Calculated properties

* PW (P$\bar{6}$m2), S dopant on a P site (S$_\text{P}$), 1/18 substitution: PBEsol density of states within about 0.4 eV of the Fermi energy 0.369 states/eV per atom
* C$_{4}$NbSi$_{3}$ (R3m), neutral vacancy on the Si sublattice (V$_\text{Si}$) (site 1 of 3), periodic cell with 32 atoms: GFN1-xTB (tight binding) (remark: doubtful: the average over energy may be far from the value at the Fermi level itself, and can even change the other way) density of states within about 0.4 eV of the Fermi energy 0.503 states/eV per atom
* AlCHfNb (P$\bar{3}$m1), Zr dopant on a Hf site (Zr$_\text{Hf}$), 1/8 substitution: PBEsol density of states within about 0.4 eV of the Fermi energy 0.347 states/eV per atom
* shandite-type Co$_{3}$In$_{2}$S$_{2}$: rVV10 (remark: doubtful) density of states within about 0.4 eV of the Fermi energy 0.687 states/eV per atom
* ordered Mg$_{0.5}$Hg$_{0.25}$Zn$_{0.25}$O (Pmmm), (100) biaxial strain, ε$_{∥}$ = +1%: PBEsol density of states within about 0.4 eV of the Fermi energy 0.085 states/eV per atom
* Hf2VRe3 (P63/mmc): TPSS density of states within about 0.4 eV of the Fermi energy 0.737 states/eV per atom
* PbGe (F-43m), neutral Ge vacancy, 32-atom cell: PBE density of states within about 0.4 eV of the Fermi energy 0.369 states/eV per atom
* AlC$_{2}$Ta$_{3}$ MAX phase, W dopant on a Ta site (W$_\text{Ta}$) (6-fold site), dopant: W, 16.7%: PBE density of states within about 0.4 eV of the Fermi energy 0.320 states/eV per atom
* Zr2CN (R-3m), O substituting for C, 1 in 7: PBEsol density of states within about 0.4 eV of the Fermi energy 0.253 states/eV per atom
* GaSb$_{3}$Se$_{4}$Te$_{2}$ (Cm): vdW-DF-C09 density of states within about 0.4 eV of the Fermi energy 0.219 states/eV per atom
* GaIn$_{2}$Te$_{3}$ (P$\bar{3}$m1), Si dopant on a Ga site (Si$_\text{Ga}$), 1/4 substitution: PBE density of states within about 0.4 eV of the Fermi energy 0.452 states/eV per atom
* As$_{4}$P (Cm), Si dopant on an As site (Si$_\text{As}$) (site 3 of 8), 1/24 substitution: PBE+D3(BJ) density of states within about 0.4 eV of the Fermi energy 0.161 states/eV per atom
* In$_{2}$S$_{2}$Te (Imm2): r2SCAN+SOC density of states within about 0.4 eV of the Fermi energy 0.086 states/eV per atom
* TaNbN (P31m), neutral O interstitial, 27-atom cell: PBEsol density of states within about 0.4 eV of the Fermi energy 0.417 states/eV per atom
* ordered TaWGe$_{0.5}$Si$_{3.5}$ (Cm), neutral vacancy on the Si sublattice (V$_\text{Si}$) (site 3 of 7), periodic cell with 36 atoms: PBE density of states within about 0.4 eV of the Fermi energy 0.312 states/eV per atom
* AuCuSn2 (P3m1): PBE density of states within about 0.4 eV of the Fermi energy 0.351 states/eV per atom
* ordered Sn$_{0.125}$Si$_{0.375}$Ge$_{0.5}$ (R3m), neutral vacancy on the Ge sublattice (V$_\text{Ge}$) (site 3 of 4), periodic cell with 32 atoms: LDA density of states within about 0.4 eV of the Fermi energy 0.218 states/eV per atom
* PtTl2 (I4/mcm), neutral H interstitial, 24-atom cell: PBE density of states within about 0.4 eV of the Fermi energy 0.431 states/eV per atom
* Si2GeC (P-4m2): LDA density of states within about 0.4 eV of the Fermi energy 0.167 states/eV per atom, ω$_{max}$(Γ) of the simulation cell 630.8 cm-1
* CNTi$_{2}$ (I4$_{1}$/amd): r²SCAN density of states within about 0.4 eV of the Fermi energy 0.287 states/eV per atom
* Al$_{3}$Pd$_{2}$ (C2/m), Au dopant on a Pd site (Au$_\text{Pd}$), -1.5% biaxial strain in the (11$\bar{2}$0) plane, 1/12 doping: r²SCAN density of states within about 0.4 eV of the Fermi energy 0.221 states/eV per atom
* cubic CuS$_{4}$Ti$_{2}$, As dopant on a S site (As$_\text{S}$), dopant: As, 6.25%: PBEsol (remark: doubtful) density of states within about 0.4 eV of the Fermi energy 0.421 states/eV per atom
* ordered HfVGe$_{0.5}$Si$_{0.5}$ (P4mm), neutral vanadium self-interstitial, periodic cell with 24 atoms: PBE density of states within about 0.4 eV of the Fermi energy 0.567 states/eV per atom
* InLaPt (P$\bar{6}$2m), Pb dopant on an In site (Pb$_\text{In}$), dopant: Pb, 11.1%: PBEsol density of states within about 0.4 eV of the Fermi energy 0.607 states/eV per atom